Computed values

nickel arsenide, slab cut parallel to the (11-20) plane, roughly 7 Å in thickness, outermost Ni sites occupied by Co by DFT-PBEsol -> WF 5.0 eV
TaAg2SbO6 (R-3, rhombohedral) by DFT-PBEsol (remark: doubtful: it includes the strain energy of another functional's geometry) -> heat of formation -1.5 eV per atom
black arsenic, atomically thin sheet, 1-layer-thick film by r2SCAN+D3(BJ) -> E_vac − E_CBM 3.8 eV
w-boron nitride (10-10) surface, 11.1-Å-thick slab by PBE+D2 -> E_vac − E_CBM 2.6 eV [measured: BN (cubic, F-43m): electron affinity -0.3 eV]
Ga3InO6 (R3, rhombohedral), Ga-site Si (site 2 of 3), substituted fraction x = 1/12 by DFT (LDA) -> substitution energy -0.4 eV
W2NbTaS8 (P1, triclinic), W-site Bi (site 2 of 2), substituted fraction x = 1/4 by PET-MAD-S 1.6 (machine-learned potential) (remark: doubtful: it includes the strain energy of another functional's geometry) -> substitution energy 4.6 eV
Cd4Se3Te (P4/mmm, tetragonal), Te-site Bi, substituted fraction x = 1/4 by MACE-MPA-0 (machine-learned potential) -> substitution energy 0.9 eV
AlZn2Mn3 (P4/mmm, tetragonal) by MACE-MPA-0 (machine-learned potential) -> heat of formation -0.1 eV per atom